r2SCAN+rVV10 run on stannite-type Cu2MnGeTe4 finished: rms displacement at 298 K (Cu, c) = 0.141 Å, rms displacement at 298 K (Cu, perpendicular to c) = 0.133 Å, rms displacement at 298 K (Mn, c) = 0.136 Å, rms displacement at 298 K (Mn, perpendicular to c) = 0.125 Å, rms displacement at 298 K (Ge, c) = 0.104 Å, rms displacement at 298 K (Ge, perpendicular to c) = 0.109 Å